compound; symmetry; system; method; density of electronic states g(E) within roughly 0.4 eV on either side of the Fermi level [states/eV per atom]
NiZr₄S₈; C2/m; -; DFT-HSE06; 0.222
Ni₂LaGeN; C2/c; neutral N vacancy defect (Vac_{N}), supercell size: 30 atoms; HSE12s; 0.366
CrB-type nickel monoboride; -; Sn substituting for Ni (Sn_{Ni}), substitution level 1/12; HISS; 0.221
ordered Ge₀.₅Si₆.₅C; Cm; neutral O at an interstitial site (Oᵢ), supercell size: 32 atoms; DFT-HSE06; 0.039